Compound & System & Theory & Remark & Desorption energy of the gaseous product [eV] \\
\hline
TMS-functionalized amorphous SiO$_2$ with 2.1 O-TMS groups/nm² and 2.1 OH groups/nm² & etch step (*O)3Si(OSi(CH3)3) + HF(g) + HF(g) → (*O)2SiF(OSi(CH3)3) + *OH + HF(g) (HF breaking the Si-O back bond, with a second HF as the proton's relay), four-coordinate Si site, Si-O = 1.60/1.60/1.66/1.66 Å in the initial state, 1.66 Å bond dissociates, 1.45 nm² periodic cell & rev-vdW-DF2//r²SCAN+rVV10 & not checked against measurements; a better way to the gas may need less; one patch of a glass that a learned potential made; one site of one small amorphous model; the reference surface relaxed to a lower form & 0.51 \\